DFT results

FO3V2 (Amm2, orthorhombic) by r2SCAN+U fit to orders, Monte Carlo => Curie temperature by the fit to orders 218 K